{"compound": "ferroelectric orthorhombic HfO2", "system": "indium-for-hafnium substitution, charge 0, spin 1/2, about C1 symmetry, nucleus: Hf with 7 O at 2.04 to 2.22 Å, 2.04 Å from the atom with the most spin", "method": "PBEsol on HSE06 geometries", "remark": "a lower, rearranged state exists; the electron may be partly the host's own; the isotropic part lacks core polarization", "¹⁷⁷Hf Fermi contact hyperfine interaction [MHz]": -18.3, "¹⁷⁷Hf anisotropic hyperfine parameter b (A∥ = a + 2b) [MHz]": 0.30}
{"compound": "ordered Hf0.5Zr0.5O2", "space_group": "#7", "system": "defect pair of a tungsten-for-hafnium substitution and an aluminum-for-zirconium substitution, polar orthorhombic phase, Hf and Zr in alternate (001) planes, charge -2, spin 3/2, about C1 symmetry, nucleus: Hf with 7 O at 2.05 to 2.23 Å, 3.44 Å from the atom with the most spin", "method": "r2SCAN on HSE06 geometries", "remark": "hardly checked against measurements for such a metal; the isotropic part lacks core polarization", "¹⁷⁷Hf Fermi contact hyperfine interaction [MHz]": 5.45, "¹⁷⁷Hf anisotropic hyperfine parameter b (A∥ = a + 2b) [MHz]": 0.21}
{"compound": "hafnon (HfSiO4)", "system": "defect pair of a fluorine-for-oxygen substitution and an aluminum-for-silicon substitution, charge +1, spin 1/2, about C1 symmetry, nucleus: Hf with 8 O at 2.05 to 2.29 Å, 2.2 Å from the atom with the most spin", "method": "DD-PBE0 on HSE06 geometries", "remark": "the isotropic part lacks core polarization", "¹⁷⁷Hf Fermi contact hyperfine interaction [MHz]": -14.1, "¹⁷⁷Hf anisotropic hyperfine parameter b (A∥ = a + 2b) [MHz]": -0.80}